At the r2SCAN level, an ordered alloy with Sn substituting for 1 of 16 Si atoms in silicon in #227 (neutral Si15Sn cell of symmetry F-43m, in tension along [111], other stresses relaxed) shows a d<sub>min</sub>(Si–Si) at peak stress (neighbor pairs of the unstrained lattice) of 2.37 Å, a largest separation of initially neighboring silicon atoms at the highest stress reached of 2.89 Å, a d<sub>min</sub>(Si–Sn) at peak stress (neighbor pairs of the unstrained lattice) of 2.58 Å and a largest separation of initially neighbouring silicon and tin atoms at the highest stress reached of 2.80 Å.